DFT results

compound & symmetry & case & method & remark & result \\
\hline
Pt$_{2}$Si (diplatinum silicide) & P-62m & - & DFT (PBEsol) & - & average DOS within approximately ±0.2 eV of the Fermi level 0.202 states/eV per atom \\
L11 PtPd & R-3m & Au substituting for Pt, 1 in 16 & DFT (PBE) & - & lattice parameter a 2.791 angstrom; c 13.76 angstrom; ⟨d⟩ from the doped site to its 12 NNs 2.817 angstrom; per-atom volume change ΔV/V$_{0}$ 0.484 % \\
LiTaO$_{3}$ (lithium tantalate) & Cmcm & (010) surface, 11.3 Å slab & DFT (PBEsol) & - & ⟨d$_{NN}$⟩ 1.873 angstrom; film thickness (nucleus to nucleus) 9.757 angstrom; minimum atomic pair distance r$_{min}$ 1.784 angstrom \\
NiCuAl & P3m1 & (11-20) surface, 4.0 Å slab & DFT (PBE) & doubtful: it includes the strain energy of another functional's geometry & surface energy 1.91 J/m2 \\